Computed values

formula & symmetry & system & theory & remark & result \\
\hline
parallel bilayer of GaSe-type AlS in AbbA BccB stacking & - & stacking notation starts at the bottom, capitals mark anions & DFT (LDA) & not checked against measurements & d_int (distance between the layers' facing atomic planes) 3.084 Å; electrostatic potential difference (vacuum above minus vacuum below) 8.9 mV; interlayer shear mode frequency in the rigid-layer approximation 20.1 cm-1; out-of-plane rigid-layer mode frequency 38.4 cm-1; difference in mean electrostatic potential at the atomic sites (upper layer minus lower) 7.5 mV \\
[La(NO3)(OH)(H2O)6]⁺ dissolved in water & - & dodecahedral, singlet, ligand bound by 1 O; ligand, in any protonation state: nitrate & ωB97M-V/SMD//B3LYP-D4 with 12 explicit outer waters & - & net IAO charge on the outer-sphere waters 0.24 e \\
hydroxylated anatase TiO2(001), with 4.7 terminal OH per nm² & - & C atom (in C5H5Mg; bonded to H, 2 C and Mg; one of 5 alike) of the adsorbed product of the step O-H* + MgCp2 → O-Mg(C5H5)* + CpH, coverage 0.78 per nm² & PBEsol ΔSCF on r²SCAN+rVV10 geometries & its lab check passed, but had no case like this; the real surface's full reconstruction is left out; the product may have lower forms & C 1s binding energy (referenced to the vacuum level of the adsorbate-free surface, calibrated to one measured line) 288.79 eV \\
gas-phase oxidative addition NbHCp2 + CH3OH → NbH2(CH3O)Cp2 & - & - & ωB97M-V//ωB97X-D3(BJ) & this method missed its lab check on activation energies & H(TS) − H(separated reactants) at 298 K on the singlet (S = 0) surface 27.1 kJ/mol \\
diamond (carbon) & - & Cd substitutional, charge +1, spin 3/2, about Td symmetry, nucleus: C with 4 C at 1.52 to 1.54 Å, 3.66 Å from the atom with the most spin, mean of 12 alike & DFT-HSE06 & - & smallest-magnitude principal value of the ¹³C hyperfine tensor 1.55 MHz; middle principal component of the carbon-13 HFC tensor (ordered by magnitude) 1.67 MHz; largest-magnitude principal component of the carbon-13 HFC tensor 3.34 MHz; core spin-polarisation contribution to the ¹³C Fermi contact term -0.45 MHz \\
TiAl3 & I4/mmm & D022 structure, in tension along [100], other stresses relaxed & DFT-r2SCAN & - & true stress σ at a tensile strain of 1% 1.67 GPa; true stress σ at a tensile strain of 2.5% 4.15 GPa; true stress σ at a tensile strain of 5% 8.19 GPa; true stress σ at a tensile strain of 7.5% 12.0 GPa; true stress σ at a tensile strain of 10% 15.5 GPa; true stress σ at a tensile strain of 12.5% 17.8 GPa \\
antiferrodistortive STO & - & Co atom occupying a Ti lattice site, charge +1, spin 1, about C1 symmetry, nucleus: O with 1 Co at 1.75 Å, 1 Ti at 2.27 Å and 4 Sr at 2.66 to 2.83 Å, 1.75 Å from the atom with the most spin & PBEsol on HSE06 geometries & a lower, rearranged state exists; some of the distortion may be the host's own & a_iso(¹⁷O) -6.90 MHz; axial component of the ¹⁷O hyperfine tensor, (A∥ − A_iso)/2 14.3 MHz; ¹⁷O quadrupole coupling constant -3.83 MHz; net spin within the atom's Voronoi cell 0.357 electrons \\
alpha-stannous oxide & P4/nmm & Na atom occupying a Sn lattice site paired with the H interstitial, charge 0, atom: Na with 4 O at 2.23 to 2.44 Å and 1 H at 2.34 Å, part of the defect & PBEsol ΔSCF on r²SCAN geometries & such values missed their lab check, which had only other elements & Na 1s BE shift referenced to the sodium-on-tin defect with charge -1 0.29 eV \\
wurtzite zinc(II) oxide & P63mc & Ag atom occupying a Zn lattice site, global-minimum configuration found for each charge state & HSEsol & not checked against measurements & lowest eigenvalue of the elastic dipole tensor in charge state -1, with the Fermi level at the VBM (positive for lattice expansion) 6.3 eV; intermediate principal double-force moment of the defect (elastic dipole, positive = expansive), charge -1, Fermi level at the top of the valence band 6.3 eV; largest elastic dipole eigenvalue at charge -1, Fermi energy at the valence-band maximum (positive if the lattice expands) 7.2 eV \\
diffusion of the interstitial F along the Σ5 (310)[001] symmetric tilt grain boundary in CsCl-type RhAl & - & - & DFT-PBEsol & not checked against measurements & defect segregation energy with respect to bulk RhAl (negative = bound) -3.04 eV \\
wurtzite AlN with 16.7% Ca and 16.7% Zr on the cation sublattice & - & (0001) film, biaxial strain ε = 0%, one Al32Ca8Zr8N48 quasirandom cell, lowest-lying unconstrained +P to −P path found, 48 f.u. & DFT-PBEsol & not checked against measurements & ferroelectric switching barrier 34.3 meV per formula unit \\
the product complex of the gas-phase protolysis HfF4 + HBr → HfBrF3 + HF & - & singlet & PBE0-D3(BJ)//ωB97X-D3(BJ) & not checked against measurements & enthalpy relative to the separated reactants at 298 K -15.4 kJ/mol \\